First-principles data

[r2SCAN] Ru2Al3 (I4/mmm, tetragonal), vacancy-assisted Ge migration, begun from Ge on an Ru site and an Ru vacancy, lowest pair configuration with Ge relocated to an Al site: Bader charge of Ge (at the transition state) = 0.01 e, magnetic moment of Ge (at the transition state) = 0 μB, relaxation volume (at the transition state) = 8.7 Å³, shortest Ge-Ru distance (at the transition state) = 2.39 Å, shortest Ge-Al distance (at the transition state) = 2.65 Å
[r2SCAN+rVV10] NH2/NH-terminated β-Si3N4(0001) (6.0 NH2/nm², 6.0 NH/nm²), etch step (*N)2(*NH)Si(OH) + H2O(g) + NH3(g) → (*N)2Si(OH)2···*NH2 + NH3(g) (H2O adding across the Si-N back bond (to *NH), with NH3 as the proton's relay), 1.50 nm² slab model (remark: the saddle covers only a later part of the step; charges from the smooth valence density): Bader charge of the reacting Si atom at the transition state = 3.14 e, Bader charge of the reacting O atom at the transition state = -1.41 e
[r2SCAN+rVV10] a-Al3O3N, reaction Al-N + NH3 → Al-NH2 + H-N of one molecule with one Al-N bond, at one 1.88 Å bond picked for a low transition state and for a low product, with the attacked Al bonded to 4 O and 1 N, and the leaving N to 4 Al at angles of 89°, 109° and 110° to the bond, in the product (remark: a learned potential made the glass; other bonds change too; the attacked bond doesn't fully break): Bader charge of the attacked Al = 2.50 e, Bader charge of the leaving N = -1.98 e, Bader charge of the molecule's N = -1.63 e, Bader charge of the transferred H = 0.38 e
[PBEsol] bare amorphous InGaZnO4, band of the rock of CH3 bonded to Al (the lower in wavenumber of 2 such; one mode per cell) at the reacting site after the step AlMe2* → AlMe* + Me* (earlier: AlMe3 monomer dissociates at its bond to Me), 1.2 nm² cell (remark: such values missed their lab check in r2SCAN+rVV10; one small patch, and a learned potential made the glass; the product may have lower forms): harmonic wavenumber = 639 cm-1
[r2SCAN (VASP)] gallium arsenide (F-43m, cubic), Mn_Ga at the (110) APB, laterally displaced from the ideal structure, net charge -1 e (e > 0): magnetic moment of Mn (on the site nearest the fault plane) = 4.15 μB, magnetic moment of Mn (far from the fault) = 4.21 μB
[r2SCAN+rVV10//rev-vdW-DF2] CO on acac-precovered Mo(110) (2.3 acac/nm²), 1.75 nm² cell, acac: acetylacetonate (remark: the same calculation in rev-vdW-DF2 missed its lab check on clean surfaces; the layer has a lower arrangement that the search missed; the clean surface's cell may differ in width): change in adsorption energy from the clean surface (positive if weaker) = -0.13 eV
[ωB97X-D3(BJ)] transition state of the gas-phase addition W((CH3)3CN)2(N(CH3)2)2 + CH3OH → W((CH3)3CNH)((CH3)3CN)(N(CH3)2)2(CH3O), on the singlet potential energy surface: magnitude of the imaginary frequency = 1267 cm-1, total Hirshfeld charge on the first reactant's atoms = 0.12 e
[r2SCAN+rVV10//rev-vdW-DF2] the reaction CH3N(C)CH2CN(CH)CH3* → CH3N(C)CH2CNCH3* + CH* on Co(0001) (remark: the same calculation in rev-vdW-DF2 missed its lab check; its magnetic state may differ from rev-vdW-DF2's): activation barrier from the adsorbed reactant = 0.79 eV
[HSE06] θ-aluminum oxide, V_O–V_O pair, charge +1, spin 1/2, on the O site with 3 Al at a mean 1.83 Å and the O site with 3 Al at a mean 1.79 Å, about C1 symmetry, nucleus: Al with 5 O at 1.84 to 1.96 Å, 3.48 Å from the atom with the most spin (remark: this charge is never the stable one; the isotropic part lacks core polarization): principal ²⁷Al hyperfine value (smallest in size) = 59.7 MHz, principal ²⁷Al hyperfine value (middle in size) = 59.8 MHz, principal ²⁷Al hyperfine value (largest in size) = 81.6 MHz
[HSE06] an O vacancy with added Cl near the interface of HfSiO4 on Si(001), 0.4 Å into the amorphous HfSiO4 from interface 1, the upper (001) face of Si against HfSiO4 (remark: one site in one model; not checked against measurements): binding energy (positive if bound) relative to a free Cl atom (charge +1 before and after) = 3.11 eV, binding energy (positive if bound) relative to a free Cl atom (Fermi level at the VBM of Si) = 3.08 eV, binding energy (positive if bound) relative to a free Cl atom (Fermi level at mid-gap of Si) = 2.51 eV, binding energy (positive if bound) relative to a free Cl atom (Fermi level at the CBM of Si) = 1.95 eV
[r2SCAN] B_Si at a Si dangling-bond site backed by three Si atoms near the Si(001)/Si2N2O interface, 1.0 Å deep in Si, measured from interface 2 (remark: one site in one model; the same calculation in HSE06 missed its lab check): transition level above valence band of Si (0/-1) = 0.55 eV
[harmonic transition-state theory on r2SCAN+rVV10//rev-vdW-DF2] the reaction AlCl3* → AlCl2* + Cl* on Al/Ir-terminated IrAl(110) precovered with 9.8 F per nm², 1.02 nm² cell (remark: the same calculation in rev-vdW-DF2 missed its lab check on clean surfaces' barriers; the layer has a lower arrangement that the search missed; the surface itself rearranges; counts from the reactant's rearranged layer; the search may have missed a lower arrangement of the layer; may include a further rebuilding of the surface; any barrier to entering the layer is left out; may be too fast, as any rise to the separated fragments isn't counted): log10 of the reaction probability per collision from the gas (300 °C, if the layer doesn't block it) = 0.0
[HSE06 on r2SCAN geometries] amorphous Ga-Zn-O with Ga:Zn = 1:2, O atom (bonded to 1 Ga and 3 Zn; 3.09 Å from the defect) at an O vacancy holding two H (charge +2; as one H on metal and a hydroxyl; the missing O was bonded to 4 Zn; nearest metals Zn at 1.8 Å, Zn at 1.9 Å, Zn at 2.1 Å, Zn at 2.4 Å and Zn at 3.4 Å) (remark: such values missed their lab check; a learned potential made the glass): quadrupole coupling C_Q of ¹⁷O = 2.17 MHz
[rev-vdW-DF2] fluorinated monoclinic HfO2(-111), with 18.3 F per nm², band of the Hf-F stretch of F bonded to two Hf (mixed with the antisymmetric Hf-F stretch of F bonded to three Hf; the higher in wavenumber of 2 such; 9 modes per cell), A_cell = 1.3 nm² (remark: such values missed their lab check in r2SCAN+rVV10): harmonic wavenumber (intensity-weighted mean) = 530 cm-1
[RPBE on rescaled rev-vdW-DF2 geometries] subsurface interstitial B under the Ru(10-10) surface, 1.4 B atoms/nm², most stable site up to 2.15 Å deep (remark: the same calculation in rev-vdW-DF2 missed its lab check on pure metals; a host atom moved far off its site): absorption energy (B taken from gaseous BH3 minus 3/2 H2, negative if exothermic) = -0.49 eV, energy relative to B on the surface = 0.60 eV
[r2SCAN with HSE06 band edges] cubic dysprosia, S_O center, best-case growth conditions for incorporation, μ_S = -0.59 eV and μ_O = -2.25 eV with the elemental standard states as zero (remark: the guest's 4f shell is frozen; not checked against measurements): formation energy with Fermi level at valence band top (charge +2) = -1.27 eV, formation energy with Fermi level at valence band top (charge 0) = 2.10 eV, formation energy with Fermi level in mid gap = 2.10 eV
[r2SCAN+rVV10] substrate-free ZrO2 film 6 cation layers thick, cut parallel to the (001) plane of the monoclinic P21/c crystal, 2×1 surface cell, unpassivated surfaces, 2 Nd_Zr and 1 V_O per 54 Å² supercell, dopants in the central layers of the slab (remark: not checked against measurements; the doped film is only metastable; the k-mesh can miss a band edge; 4f levels left out): ionisation energy (face with the higher vacuum level) = 8.13 eV, ionisation energy (face with the lower vacuum level) = 7.57 eV, electron affinity (face with the higher vacuum level) = 4.49 eV, electron affinity (face with the lower vacuum level) = 3.93 eV, calculated band gap (counting any surface states) = 3.64 eV
[LDA on r2SCAN+rVV10 geometries] substrate-free Hf0.5Zr0.5O2 film 6 cation layers thick, cut parallel to the (101) plane of the tetragonal P42/nmc crystal, indexing cell 3.6 × 3.6 × 5.2 Å, Hf–Zr alternating-plane order, bare faces, 1 Zn-for-Hf and 1 O vacancy per 45 Å² cell, dopants in the surface cation layer (remark: the same calculation in r2SCAN+rVV10 missed its lab check; the doped film is only metastable; the doped film is only metastable with the dopants in the middle; includes a rearrangement of a face with the dopants in the middle): segregation energy from the film's middle (negative if favorable) = -1.057 eV per Zn
[r2SCAN+rVV10] low-cristobalite SiO2(101) (single-silanol coverage: 4.9 nm⁻²), loss peak (mostly the free O-H stretch of hydrogen-bonded OH2 bonded to Y) in the infrared difference spectrum (after less before, reacting groups only, field normal to the surface, 20 cm-1 line width) of the step Y-O-H* + HfCl4 → Y-O-HfCl3* + HCl (earlier: YCp3 binds at O-H and loses Cp as CpH, then H2O replaces the grafted group's Cp with OH, releasing CpH (twice)), A_cell = 1.6 nm² (remark: not checked against measurements; one OH had gained or lost an atom beforehand, which the equation doesn't show; noisy force constants; the product may have lower forms): infrared intensity lost (per cell, as that of one line of the same height) = 55 km/mol
[r2SCAN on HSE06 geometries] wurtzite aluminum nitride, Ti_Al–Y_Al pair, charge -1, spin 1, about Cs symmetry, nucleus: Al with 4 N at 1.81 to 1.92 Å, 3.32 Å from the atom with the most spin, mean of 2 alike (remark: the sign means little, as η is near 1): quadrupole coupling eQVzz/h of ²⁷Al = 5.74 MHz
[r2SCAN with HSE06 band edges] GaAl3P4 (P-43m), Hf on Ga's site, an ordered alloy, in the growth that favours it most, with chemical potentials relative to the elements of -1.82 eV for Hf and 0 eV for Ga (remark: not checked against measurements): formation energy with Fermi level at valence band top (charge +1) = 0.89 eV, formation energy with Fermi level at valence band top (charge -1) = 5.53 eV, formation energy with Fermi level in mid gap = 2.04 eV
[HISS] extra O atom at an interstitial site near the amorphous Al2O3/amorphous InGaZnO4 interface, 4.1 Å into the amorphous InGaZnO4 from interface 2, bonded to 1 Ga + 1 O + 1 Zn at charge 0, bonded to 1 Al + 2 In + 1 Zn at charge -2, Fermi level at the VBM of amorphous InGaZnO4, against O2 molecules (remark: one site in one model; not converged with the cell's size; its depth differs with its charge; not checked against measurements): formation energy (charge -1) = 3.42 eV
[r2SCAN+rVV10] Gd-doped antipolar orthorhombic Pbca Hf0.5Zr0.5O2 with 12.5% Gd on the cation sites and 3.12% charge-compensating O vacancies on the O sites, -2% biaxial strain relative to the polar phase's (001) plane, lowest-energy orientation for this phase, one Hf14Zr14Gd4O62 SQS cell: volume per cation site = 34.08 Å³, mean in-plane stress (positive if tensile) = -1.9 GPa
[r2SCAN+rVV10 on rev-vdW-DF2 geometries] uncovered (10-10) surface of hexagonal wurtzite-type ZnO, ordered monolayer of the carboxylic acid C7HF5O2 (R-COOH → RCOO* + H*, R = pentafluorophenyl, H* on a surface anion) (remark: not checked against measurements; a small difference, which magnifies errors): reaction energy per added molecule (on going from 2.39 to 2.98 per nm², negative if favourable) = -3.0 eV, reaction energy per added molecule (on going from 2.98 to 3.98 per nm², negative if favourable) = -2.0 eV